Simulation summary

r²SCAN predicts that a neutral Sc_Mg center in InMgNSc2 in P4/mmm, tetragonal (30 atoms per supercell) has an average outward displacement of the defect's nearest neighbors of -0.008 Å and a maximum atomic displacement in the host lattice of 0.052 Å. MACE-MPA-0 (machine-learned potential) predicts that a Bi_Sn center (site 2 of 3) in ordered Sn0.4Si0.6 in I-4m2, tetragonal (1 in every 12 substituted) has a substitutional energy of 0.6 eV. SevenNet-l3i5 (machine-learned potential) gives a neutral S_P center in PSU in P4/nmm, tetragonal (24-atom cell, μ_i = μ_i(pure element)) a formation enthalpy of -0.4 eV. r²SCAN gives AgAl2Cu3(11-20) surface in P3m1, trigonal (5.5 Å thick film) (remark: doubtful: the cells may differ in a second way, such as a distortion that only some of them made, so their differences needn't come from the stated change) a surface energy γ of 1.2 J/m2. r2SCAN+SOC predicts that the (10-10) surface of Ni2Cu7 in P-31m (3.7 Å film) has a surface energy γ of 2.0 J/m2. GGA-PBEsol predicts that a neutral V_Cu center in CuLaRhZn in R3m, rhombohedral (32-atom cell, μ_i = μ_i(pure element)) has a formation enthalpy of 0.5 eV. SevenNet-0 (machine-learned potential) gives a neutral Cu_Ag center in Ag2CuTe4V in P-42m, tetragonal (32-atom cell, μ_i = μ_i(pure element)) a formation enthalpy of -0.3 eV. LDA predicts that a two-dimensional structure of ordered GeS1.5Te0.5 has a density of states N(E) averaged over approximately E_F ± 0.4 eV of 0.233 states/eV per atom. r²SCAN gives Al6CoFeRu4 in Amm2, orthorhombic (remark: not the ground state) an average distance between Ru and its 8 nearest neighbours of 2.558 Å. mTASK gives ordered Sr0.2Ca0.8S(100) surface in C2/m, monoclinic (11.6 Å thick film) a VBM depth below vacuum of 4.3 eV. BEEF-vdW gives AgTi2 in I4/mmm, tetragonal a density of states N(E) averaged over approximately E_F ± 0.4 eV of 0.875 states/eV per atom. PET-OMat-S (machine-learned potential) gives HfTe4 in P4/mcc, tetragonal a stiffness matrix element C44 of 12.87 GPa, a ν_VRH of 0.182, a longitudinal sound speed in the polycrystalline material of 2.644 km s⁻¹, a shear sound speed (polycrystalline) of 1.648 km s⁻¹ and a Debye temperature from elastic constants of 168.2 K. HSE gives Ga substituting for Al in Zr6InAl in Pm-3 (1 in 4) a density of states N(E) averaged over approximately E_F ± 0.4 eV of 0.890 states/eV per atom. GGA-PBEsol predicts that a Pb_Ta center (site 1 of 3) in C2TaTi in P4mm, tetragonal (1 in every 12 substituted) has a density of states N(E) averaged over approximately E_F ± 0.4 eV of 0.291 states/eV per atom. HSE06@PBE predicts that a two-dimensional structure of ordered In0.5Ga0.5Se in P3m1, trigonal (3 monolayers) (remark: doubtful) has a VBM depth below vacuum of 5.7 eV. r2SCAN+SOC predicts that BeGeN2(110) surface in I-42d, tetragonal (4.4 Å thick film) (remark: doubtful: it includes the strain energy of another functional's geometry) has a surface energy γ of 2.4 J/m2.